- GaInTeS$_{2}$ (Cmc2$_{1}$): r2SCAN+D3(BJ)+SOC energy of mixing from InGaTe3 and InGaS3 in the Cmc21 structure 5.822 meV/atom